Computed values

Crystal, Symmetry, Functional, Result
DyPdIn, P-62m, GGA-PBE, formation energy -0.82 eV per atom
LiBeOF, P-3m1, HSE06, calculated energy gap 9.71 eV